Compound & Space group & Case & Theory & Remark & Result \\
\hline
epsilon-GaSe & - & Se 3d5/2 photoelectron line & HSE06 & - & EB referred to the valence-band maximum (VBM) 53.51 eV \\
Ba3Ag2Te4 & C2/m, monoclinic & p-type carriers & HSE06+SOC & - & absolute Seebeck coefficient S(T = 600 K) at doping level N = 1e+18 cm⁻³ 573 μV/K; absolute Seebeck coefficient S(T = 600 K) at doping level N = 1e+19 cm⁻³ 378 μV/K; absolute Seebeck coefficient S(T = 600 K) at doping level N = 1e+20 cm⁻³ 203 μV/K; absolute Seebeck coefficient S(T = 600 K) at doping level N = 1e+21 cm⁻³ 69 μV/K \\
SD-Li2PO2N & - & - & r²SCAN & signs depend on the cell's orientation & d15 -3.5 pC/N; d24 -1.6 pC/N; d31 -2.2 pC/N; d32 -3.1 pC/N; d33 5.0 pC/N \\
Ba2WF8 & C2/m, monoclinic & - & r²SCAN+U & - & mean atomic volume 18.4 Å^3/atom \\